DFT results

## ordered Cd0.25Zn0.75O in Cm, (010) surface plane, 8.3 Å thick
DFT-PBE results
electron affinity: 4.9 eV

## magnesium telluride in Fm-3m, (110) surface plane, 12.5 Å thick
DFT-r2SCAN results
electron affinity: 3.9 eV

## ordered Sn3Mg0.5Zn0.5O4 in P1
DFT-r2SCAN results
volume: 18 Å³ per atom

## BPC2 in P2221, (110) surface plane, 11.4 Å thick
DFT-PBEsol results
electron affinity: 4.7 eV